compound  system  functional  remark  transition level above valence band of amorphous In2O3 (+2/0) [eV]
O vacancy with 2 of its neighboring O swapped for 2 N, near the a-HfO2/a-In2O3 interface  1.3 Å into the a-In2O3 from interface 1  HISS  one site in one model; the glass itself may hold the carrier; the same calculation in HSE06 missed its lab check  2.74